According to LAK, ordered BaRhSi₁.₅Ge₁.₅ [C2] (remark: doubtful: it includes the strain energy of another functional's geometry) has an E_f of -0.44 eV atom⁻¹.

According to SG4, LaTiC [Pmmn] has an E_f of -0.43 eV atom⁻¹.

At the PBEsol level, YInS2 [R-3m] shows an E_f of -1.44 eV atom⁻¹.

At the optB86b-vdW level, Sr₂Cu₂Ga [Immm] (remark: doubtful: it includes the strain energy of another functional's geometry) shows an E_f of -0.22 eV atom⁻¹.

According to PET-MAD-S 1.6 (machine-learned potential), Au₆ZnCu₂ [P-1] has an E_f of -0.09 eV atom⁻¹.

At the OFR2 level, MgSn₄Se₅ [C2/m] (remark: doubtful: it includes the strain energy of another functional's geometry) shows an E_f of -0.57 eV atom⁻¹.

According to rev-vdW-DF2, ordered RuNiGe₀.₅Si₀.₅ [P4mm] has an E_f of -0.23 eV atom⁻¹.

At the OFR2 level, MgTiCuPt [F-43m] shows an E_f of -0.53 eV atom⁻¹.

According to HSE06, Rb₂AgNbO₄ [I-42m] has an E_f of -1.82 eV atom⁻¹.

At the LDA level, PbGe₈Si₃ [P3m1] shows an E_f of 0.12 eV atom⁻¹.

According to PET-OMat-S (machine-learned potential), Pd₂Cd₅Au [Cmmm] (remark: doubtful: it relaxed to a cell whose proportions differ from the given one's by over 8%) has an E_f of -0.24 eV atom⁻¹.

At the r2SCAN level, Sr₂Zn₃ [Immm] shows an E_f of -0.22 eV atom⁻¹.